Computed values

Crystal, System, Method, Remark, Result
amorphous phase of In-Ga-Zn-O with 4:2:3 cation stoichiometry, "O atom (bonded to 2 In, 1 Ga and 1 Zn at 1.85 to 2.24 Å), pristine, quenched model 2", HSE06 on r2SCAN geometries, "such values missed their lab check; a learned potential made the glass; the sign means little, as η is near 1", ¹⁷O quadrupolar coupling constant C_Q 2.67 MHz
H2O on the siloxane-terminated α-quartz SiO2(0001) surface, "coverage 0.70 × 10¹⁴ cm⁻², molecular state", CCSD(T)-corrected RPA+rSE//r2SCAN+rVV10, not checked against measurements, "adsorption energy, defined as E(adsorbate/surface) − E(surface) − E(free adsorbate) -0.16 eV"
amorphous TiO2 surface with an OH density of 4.1 nm⁻², "reaction O-H* + MoCl5 → O-MoCl4* + HCl, 1.46 nm² surface unit cell", rev-vdW-DF2//r2SCAN+rVV10, r2SCAN+rVV10 missed its lab check on barriers; includes a surface proton's move; one patch of a glass that a learned potential made, activation energy from the adsorbed state 0.50 eV
argon–tungsten neutral-atom pair in isolation, "lowest-energy electronic solution found, interaction potential in units of the bare nucleus–nucleus Coulomb energy", scalar-relativistic r2SCAN, not checked against measurements, screening function at r = 0.3 Å 0.121; screening function at r = 0.35 Å 0.0941; screening function at r = 0.4 Å 0.0743; screening function at r = 0.45 Å 0.0587; screening function at r = 0.5 Å 0.0468; screening function at r = 0.6 Å 0.0310
4H-carborundum, "substitutional Zr on the C site, 4H crystal with 1E20 cm-3 defects of charge +2, Zr sitting off the k-type C lattice site, carrier-phonon scattering omitted, orientation-averaged", PBEsol (partly with r2SCAN force constants) + T-matrix and Boltzmann transport, "the same calculation in r2SCAN missed its lab check on dopants that give free carriers; the defect's scattering is probably a little low; from a small supercell, whose images affect the defect strongly", relative decrease in lattice thermal conductivity κL at 300 K 74 %; extra thermal resistivity at T = 300 K 6.8 m K/kW
stack of monoclinic HfO2(001) between Ti3AlC(001) electrodes, -, r²SCAN, one small model of the interface, Bader electrons gained by the electrode per unit interface area -2.74 per nm²
clean W(110) surface, "reaction [S]* + Ru(EtCp)2 → EtCp* + [S]Ru(EtCp)* (Ru(EtCp)2 = bis(ethylcyclopentadienyl)ruthenium) at a full inhibitor layer of butanethiol (bound by BuSH → C4H9* + S* + ½ H2; 2.7 per nm²), 1.48 nm² surface unit cell", optB88-vdW//r2SCAN+rVV10, "not checked against measurements; a product has no bond to the surface, and might desorb", "ΔE, separated reactants → adsorbed products 1.13 eV"
amorphous InGaZnO4 of low density (5.53 g/cm³), "In atom (bonded to 5 O; 3.66 Å from the defect) at interstitial H (charge -1; as a hydroxyl; nearest metals In at 2.6 Å, Ga at 2.6 Å, Ga at 3.1 Å, In at 3.3 Å and Ga at 3.4 Å)", HSE06 on r2SCAN geometries, "such values missed their lab check, which had only other elements; a learned potential made the glass; metals trap two of the electrons, and in HSE06 such forms are almost never as stable as charge +1", nuclear quadrupole interaction constant C_Q(¹¹⁵In) -214 MHz